crystal	case	theory	remark	result
free-standing Hf0.5Zr0.5O2 slab (parent phase: monoclinic P21/c, orientation: (010), cation layers: 12)	alternating Hf and Zr planes, bare surfaces	one-shot HSE06 on r2SCAN+rVV10 orbitals and geometries	not checked against measurements; the k-mesh can miss a band edge	ionisation energy (face with the higher vacuum level) 8.92 eV; ionisation energy (face with the lower vacuum level) 8.84 eV; electron affinity (face with the higher vacuum level) 3.69 eV; electron affinity (face with the lower vacuum level) 3.61 eV; calculated band gap (counting any surface states) 5.23 eV
a free-standing (112) film of 10 cation layers cut from tetragonal (P42/nmc) ZrO2	indexed on a 3.6 × 3.6 × 5.2 Å cell, bare	r2SCAN+rVV10	not checked against measurements; the k-mesh can miss a band edge	ionisation energy (mean of both faces) 6.33 eV; electron affinity (mean of both faces) 2.37 eV; calculated band gap (counting any surface states) 3.96 eV
free-standing HfO2 slab (parent phase: monoclinic P21/c, orientation: (-111), cation layers: 5)	with 6 adsorbed H2O per face in a 44 Å² surface unit cell	one-shot HSE06 on r2SCAN+rVV10 orbitals and geometries	this method missed its lab check; some molecules are loosely bound and turn easily; sensitive to the arrangement of H; the k-mesh can miss a band edge	ionisation energy (from the bulk band edge, mean of both faces) 6.46 eV